DFT results

* Fe1 Ga1 in Pm-3m, #221, using the RuGa cell parameters: GGA-PBEsol electronic density of states near the Fermi level (within about 0.2 eV) 1.392 states/eV per atom, average Fermi velocity 2.797 10⁵ m/s, spin polarisation in the vicinity of the Fermi level -57.76 %, highest spin moment of any atom 1.880 Bohr magnetons